Crystal & Symmetry & Theory & P-type doping limit above the valence-band top [eV] & N-type doping limit below the conduction-band bottom [eV] \\
\hline
SnGeSi$_8$ & I-4 & the study of doping limits (r2SCAN+rVV10, against HSE06's band edges) & -1.28 & -0.94 \\